Computed values

HISS+SOC run on LaK3F6 (010) surface in C2/m, #12, d_slab = 10.0 Å (remark: doubtful: it includes the strain energy of another functional's geometry) finished: surface energy σ = 0.27 J m⁻²
MACE-MPA-0 (machine-learned potential) run on GaAlCo6Fe4 in C2/m, #12 finished: K0 = 194 GPa
r²SCAN run on Nb3CN2 in P-6m2, #187, neutral vacant C site (VC), periodic cell with 48 atoms finished: DOS near EF (about ±0.4 eV) = 0.364 states/eV per atom
GGA-PBEsol run on Co4TaSc3 in P4/mmm, #123, substitutional Ru impurity at the Co site (RuCo) (8-fold site), 1 out of 16 finished: near-EF spin polarization = 8.00 %
r²SCAN+D3(BJ) run on CuSO4 (copper sulfate) in P2_1/m, #11, two-dimensional structure, thickness 1 layer (remark: not the ground state) finished: maximum local spin moment = 0.670 μ_B
TM run on AgRbH2Br4 in I222, #23, substitutional O impurity at the Br site (OBr), 1 out of 16 finished: total spin magnetic moment of the cell = 1 μ_B, maximum local spin moment = 0.319 μ_B
HSE06 run on hexagonal YGaO3 in P63cm, Se substituting for O (site 3 of 4), 1 in 18 finished: substitution energy = 4.23 eV
r²SCAN run on Al5Co2Ta (100) surface in I4/mmm, #139, d_slab = 3.9 Å finished: surface energy σ = 2.21 J m⁻²
GGA-PBEsol run on GaSc3 (311) surface in Pm-3m, #221, d_slab = 7.8 Å finished: surface energy σ = 1.48 J m⁻²
HSE06 run on InTl4Br5 (110) surface in I4/m, #87, d_slab = 22.0 Å finished: surface energy σ = 0.08 J m⁻²
r²SCAN run on GaInNi12Mn2 in I4/mmm, #139 finished: ρ = 8.970 g cm⁻³, mean NN distance = 2.504 Å, a = 5.104 Å, lattice parameter c = 14.20 Å, mean interatomic distance between gallium and its 12 nearest neighbouring atoms = 2.534 Å, mean interatomic distance between indium and its 12 nearest neighbouring atoms = 2.580 Å
r²SCAN run on BiCdKCl6 (11-20) surface in P312, #149, d_slab = 6.9 Å finished: surface energy σ = 0.19 J m⁻²
r²SCAN run on Al2CuSe4 in P-42m, #111, substitutional P impurity at the Se site (PSe), 1 out of 16 finished: a = 5.258 Å, lattice parameter c = 5.926 Å, average nearest-neighbor distance at the 3-coordinate dopant site = 2.350 Å, relative change in volume per atom = 0.034 %
r²SCAN run on Zn2CdRb2S4 in C2/m, #12 finished: CBM effective mass = 0.27 mₑ
GGA-PBEsol run on Ba4TaRu3O12 in R-3m, neutral Ba vacancy (site 1 of 2), 40-atom cell finished: DOS near EF (about ±0.4 eV) = 0.454 states/eV per atom, near-EF spin polarization = -12.22 %, total spin magnetic moment of the cell = 4.855 μ_B, maximum local spin moment = 0.741 μ_B
HSE06 run on Ir4YMg in F-43m, #216, neutral antisite Mg on the Ir sublattice (MgIr), 24-atom supercell, referenced to the pure elements (remark: doubtful: it includes the strain energy of another functional's geometry) finished: E_form = -0.19 eV
LDA run on AgPd2Sb (110) surface in Fm-3m, #225, d_slab = 4.6 Å finished: workfunction = 4.73 eV
MS0 run on AlZn3 in I4/mmm, #139 finished: DOS near EF (about ±0.4 eV) = 0.310 states/eV per atom
LDA run on InSc2N3 (100) surface in P4/nmm, #129, d_slab = 9.6 Å (remark: doubtful: it includes the strain energy of another functional's geometry) finished: surface energy σ = 2.63 J m⁻²
r²SCAN run on Au4Mo in I4/m, #87 finished: a = 6.430 Å, lattice parameter c = 4.125 Å, ρ = 17.21 g cm⁻³, mean NN distance = 2.843 Å, mean interatomic distance between molybdenum and its 12 nearest neighbouring atoms = 2.876 Å
r²SCAN+D3(BJ) run on W2NbTaS8 in P-6m2, #187, substitutional Cl impurity at the S site (ClS) (site 2 of 4), 1 out of 24 finished: DOS near EF (about ±0.4 eV) = 0.415 states/eV per atom
GGA-PBEsol run on In2MgSr2 in P4/mbm, #127 finished: DOS near EF (about ±0.4 eV) = 0.839 states/eV per atom
LDA run on Zr2HfN in Immm, #71 finished: DOS near EF (about ±0.2 eV) = 0.586 states/eV per atom, average vF = 3.787 10⁵ m/s
r²SCAN run on ZnGePAs (010) surface in Cc, #9, d_slab = 3.9 Å finished: EA = 4.37 eV